[r²SCAN] Σ7 (21-30) twin boundary in WC-type WC (remark: not checked against measurements): grain boundary energy = 3.196 J m⁻², Vxs/A = 0.12 angstrom
[RPBE] Σ5 (210)[001] symmetric tilt grain boundary in rock-salt ZrN (remark: not checked against measurements): grain boundary energy = 1.595 J m⁻²
[r²SCAN] (21-32) twinning boundary in the AlB2-type phase of TiB2 (remark: not checked against measurements): grain boundary energy = 3.618 J m⁻², Vxs/A = 0.26 angstrom
[r²SCAN] the Σ51 (772)[1-10] symmetric tilt grain boundary in bcc Mo (remark: this method missed its lab check): grain boundary energy = 2.039 J m⁻², boundary excess volume Vxs per unit area = 0.26 angstrom
[RPBE] Σ11(113)[1-10] STGB in bcc Ta (remark: the same calculation in r2SCAN missed its lab check): grain boundary energy = 1.264 J m⁻²
[r²SCAN] the Σ85 (760)[001] symmetric tilt grain boundary in fcc Cu (remark: this method missed its lab check; a lower structure may exist; may depend on the cell's size): grain boundary energy = 0.464 J m⁻², Vxs/A = 0.09 angstrom
[RPBE] symmetric [1-100] tilt GB on the (11-25) plane in hcp Hf (remark: the same calculation in r2SCAN missed its lab check; a lower structure may exist; may depend on the cell's size): grain boundary energy = 0.839 J m⁻²
[r²SCAN] Σ83 (735)[11-2] symmetric tilt grain boundary in fcc Au (remark: this method missed its lab check): grain boundary energy = 0.378 J m⁻², Vxs/A = 0.35 angstrom
[RPBE] the asymmetric 43.1° grain boundary (3 -15 5)/(13 -9 3) (Σ37) in fluorite CoSi2 (remark: not checked against measurements): grain boundary energy = 1 J m⁻²
[r²SCAN] Σ65 (810)[001] symmetric tilt grain boundary in fcc Ir (remark: this method missed its lab check): grain boundary energy = 1.886 J m⁻², boundary excess volume Vxs per unit area = 0.35 angstrom
[RPBE] β-Sn (501)[010] symmetric tilt grain boundary (remark: the same calculation in r2SCAN missed its lab check; a lower structure may exist; may depend on the cell's size; sensitive to the k-points): grain boundary energy = 0.143 J m⁻²
[PBEsol] the Σ57 (445)[1-10] symmetric tilt grain boundary in CsCl-type RhAl (remark: not checked against measurements; a lower structure may exist): grain boundary energy = 1.698 J m⁻²
[r²SCAN] Σ19 (532)[-111] symmetric tilt grain boundary in bcc Nb (remark: this method missed its lab check; may depend on the cell's size): grain boundary energy = 0.8 J m⁻², Vxs/A = 0.07 angstrom
[r²SCAN] the Σ75 (7-51)[11-2] symmetric tilt grain boundary in fcc Ag (remark: this method missed its lab check; a lower structure may exist): grain boundary energy = 0.413 J m⁻², Vxs/A = 0.27 angstrom
[RPBE] Σ75 (7-51)[11-2] symmetric tilt grain boundary in bcc W (remark: the same calculation in r2SCAN missed its lab check): grain boundary energy = 2.451 J m⁻²
[r²SCAN] Σ9 (111)/(-1-15)[1-10] asymmetric tilt grain boundary in CsCl-type RuAl (remark: not checked against measurements): grain boundary energy = 1.789 J m⁻², Vxs/A = 0.25 angstrom
[r²SCAN] the Σ29 (423)[11-2] symmetric tilt grain boundary in fcc Rh (remark: this method missed its lab check): grain boundary energy = 1.354 J m⁻², Vxs/A = 0.28 angstrom
[PBEsol] C11b-phase WSi2 bicrystal boundary of symmetric tilt type, with grain boundary plane (101) and rotation axis [010] (remark: not checked against measurements): grain boundary energy = 0.749 J m⁻²
[PBEsol] Σ3 (111)[1-10] symmetric tilt grain boundary in rock-salt TiN (remark: not checked against measurements): grain boundary energy = 0.398 J m⁻²
[RPBE] Σ5 (001) twist grain boundary in C11b MoSi2 (remark: not checked against measurements): grain boundary energy = 2.146 J m⁻²
[r²SCAN] the Σ11 (77-1)/(-5-57)[1-10] asymmetric tilt grain boundary in rock-salt MgO (remark: not checked against measurements): grain boundary energy = 2.466 J m⁻², boundary excess volume Vxs per unit area = 0.55 angstrom
[r²SCAN] (20-25)[1-210] symmetrical tilt boundary in hexagonal close-packed osmium (remark: this method missed its lab check; a lower structure may exist; may depend on the cell's size): grain boundary energy = 1.959 J m⁻², Vxs/A = 0.20 angstrom
[RPBE] (30-35) twin grain boundary in WC-structure MoP (remark: not checked against measurements): grain boundary energy = 1.291 J m⁻²
[r²SCAN] (31-42) twinning boundary in Ru (hcp) (remark: this method missed its lab check): grain boundary energy = 2.059 J m⁻², Vxs/A = 0.30 angstrom
[r²SCAN] (31-42) twinning boundary in the WC-type phase of TaN (remark: not checked against measurements; a lower structure may exist): grain boundary energy = 3.222 J m⁻², Vxs/A = 0.65 angstrom
[RPBE] asymmetric 27.8° grain boundary (2 -8 7)/(-10 4 1) (Σ13) in L12 Ni3Si (remark: not checked against measurements; may depend on the cell's size): grain boundary energy = 1.11 J m⁻²
[r²SCAN] Σ11 (77-1)/(-5-57)[1-10] asymmetric tilt grain boundary in diamond-cubic Si (remark: not checked against measurements; a lower structure may exist; may depend on the cell's size): grain boundary energy = 0.596 J m⁻², boundary excess volume Vxs per unit area = 0.08 angstrom
[RPBE] asymmetric 43.2° grain boundary (5 -8 4)/(-10 -2 1) (Σ35) in fluorite NiSi2 (remark: not checked against measurements): grain boundary energy = 0.95 J m⁻²
[PBEsol] Σ31 (651)[-111] symmetric tilt grain boundary in bcc Fe (remark: the same calculation in r2SCAN missed its lab check; may depend on the cell's size): grain boundary energy = 1.625 J m⁻²
[RPBE] Σ9 (110) twist grain boundary in fcc Al (remark: the same calculation in r2SCAN missed its lab check): grain boundary energy = 0.560 J m⁻²
[RPBE] the asymmetric 52.2° grain boundary (3 -4 0)/(2 -11 10) (Σ75) in L12 Al3Sc (remark: not checked against measurements): grain boundary energy = 0.97 J m⁻²
[r²SCAN] Σ13 (431)[-111] symmetric tilt grain boundary in CsCl-type IrAl (remark: not checked against measurements): grain boundary energy = 1.384 J m⁻², Vxs/A = 0.38 angstrom